First-principles data

Calculations on Pa2CHTe2 in Ibam with r2SCAN meta-GGA yield a ΔHf of -0.86 eV atom⁻¹.

Calculations on Ag2HgSF2 in Cmcm with r2SCAN meta-GGA yield a ΔHf of -0.87 eV atom⁻¹.

Calculations on MoNaSiO5 in C2/c with r²SCAN+U yield a ΔHf of -2.46 eV atom⁻¹.

Calculations on A-site-ordered perovskite Fe4Cu3NdO12 with r²SCAN+U yield a ΔHf of -1.62 eV atom⁻¹.

With r2SCAN meta-GGA, we obtain for Mg2PdPt in Cmmm a ΔHf of -0.82 eV atom⁻¹.

With r2SCAN meta-GGA, we obtain for Pt4RhHf in C2/m a ΔHf of -0.70 eV atom⁻¹.

Calculations on GdScB2O6 in R-3 with r2SCAN meta-GGA yield a ΔHf of -3.28 eV atom⁻¹.

With r2SCAN meta-GGA, we obtain for NiMg11Sr in C2/m a ΔHf of -0.02 eV atom⁻¹.

With r2SCAN meta-GGA, we obtain for Al5Ru6Mn in Cmmm a ΔHf of -0.64 eV atom⁻¹.

Calculations on Fe6ScGe6 in Cmcm with r2SCAN meta-GGA yield a ΔHf of -0.21 eV atom⁻¹.

With r2SCAN meta-GGA, we obtain for VAlAc3S7 in P6_3 a ΔHf of -2.14 eV atom⁻¹.

With r²SCAN+rVV10, we obtain for UCu2Na2Te4 in C2/m a ΔHf of -0.76 eV atom⁻¹.

Calculations on CdBaCl4 in P4/nbm with r²SCAN+rVV10 yield a ΔHf of -2.20 eV atom⁻¹.

Calculations on ZnMg2SrGe in I4mm with r2SCAN meta-GGA yield a ΔHf of -0.40 eV atom⁻¹.

With r²SCAN+rVV10, we obtain for Bi2Ba3F in Cmcm a ΔHf of -1.90 eV atom⁻¹.

Calculations on InHgKF6 in P-31c with r2SCAN meta-GGA yield a ΔHf of -2.46 eV atom⁻¹.

Calculations on LiTlN2O6 in C2/c with r2SCAN meta-GGA yield a ΔHf of -0.79 eV atom⁻¹.

Calculations on Bi2Ag2Rb3Cs in Pm with r²SCAN+rVV10 yield a ΔHf of -0.39 eV atom⁻¹.

Calculations on Ti2Ce3N6 in I4/mmm with r2SCAN meta-GGA yield a ΔHf of -1.76 eV atom⁻¹.

Calculations on HfTeSe in P3m1 with r²SCAN+rVV10 yield a ΔHf of -1.25 eV atom⁻¹.

With r2SCAN meta-GGA, we obtain for YIr3Si7 in R-3c a ΔHf of -0.75 eV atom⁻¹.

Calculations on InSeF in C2/m with r²SCAN+rVV10 yield a ΔHf of -1.60 eV atom⁻¹.

With r²SCAN+rVV10, we obtain for InAuMnTe3 in Pnma a ΔHf of -0.32 eV atom⁻¹.

With r²SCAN+rVV10, we obtain for C10H8Ag3ClN2O4S2 in C2/c a ΔHf of -0.02 eV atom⁻¹.